Calculated properties

HSE run on low quartz (silicon dioxide), nitrogen interstitial, charge 0, spin 1/2, about C1 symmetry, nucleus: O with 1 N at 1.31 Å, part of the defect and with the most spin finished: oxygen-17 hyperfine interaction tensor eigenvalue closest to zero = 54.4 MHz, oxygen-17 hyperfine interaction tensor eigenvalue with the middle absolute value = 57.4 MHz, ¹⁷O A-tensor eigenvalue of largest magnitude = -243 MHz, A_iso^core(¹⁷O) = 82.6 MHz